We ran PBEsol on the neutral C interstitial in Ti5Ge3 [P63/mcm, hexagonal] (32-atom supercell) and found that its DOS near EF (about ±0.4 eV) is 0.702 states/eV per atom.

When Sn on the Ti site in corundum-type titanium sesquioxide (doped with 6.25% tin) is calculated with GFN1-xTB (tight binding), the DOS near EF (about ±0.4 eV) is 1.272 states/eV per atom.